DFT results

crystal & space group & case & functional & remark & result & experimental value \\
\hline
tetragonal Fe$_{2}$CoNi & P4/mmm, tetragonal & +0.5% (001) biaxial strain & DFT (PBE) & - & theoretical band gap 0.00 eV & - \\
orthorhombic ScTaV$_{2}$Re$_{2}$ & Imm2, orthorhombic & at 12 gigapascals & CHGNet 0.3.0 (machine-learned potential) & - & volume 15.4 Å³/atom & - \\
scheelite-type strontium tungstate & - & at 2 gigapascals & DFT (PBE) & - & lowest optical phonon at the zone centre (negative if imaginary) 73.75 cm⁻¹ & - \\
tetragonal PtNi$_{3}$Al$_{4}$ & P4/mmm, tetragonal & +1.6% (001) biaxial strain & DFT (PBE) & - & volume 12.8 Å³/atom & - \\
YLuCl6 & C2 & - & PBE0 & - & theoretical band gap 6.81 eV & - \\
cubic tungsten trioxide & - & uniaxial strain ε = -2.4% along [111] & DFT (PBE) & without LO-TO splitting & highest zone-center phonon frequency 572 cm-1 & - \\
β-quartz silica & - & - & DFT (PBE) & - & mean electron effective mass 0.52 m_e & SiO2 (amorphous): electron mass 0.5 m_e (film, tunnelling effective mass, thermally grown thin oxide, Fowler-Nordheim tunnelling) \\
SiGeO4 & Cmmm & - & PET-OMat-S+D3(BJ) (machine-learned potential) & - & volume 8.7 Å³/atom & - \\
cubic ordered ZnTe$_{0.25}$Se$_{0.75}$ & P-43m, cubic & - & DFT (PBEsol) & - & hole mass (harmonic mean over directions) 0.197 m_e & - \\
tetragonal Ti$_{2}$NbW$_{3}$Al$_{10}$ & P4mm, tetragonal & - & DFT (PBE) & - & density of states within about 0.4 eV of the Fermi level 0.494 states/eV per atom & - \\
ordered Sb$_{2}$Se$_{0.5}$Te$_{2.5}$ & - & atomically thin sheet & PBE0@PBE & - & theoretical smallest direct gap 1.809 eV & - \\
BaGeSi3O9 & P-6c2 & - & rigid-ion Morse (force field) & without LO-TO splitting & highest zone-center phonon frequency 1038 cm-1 & - \\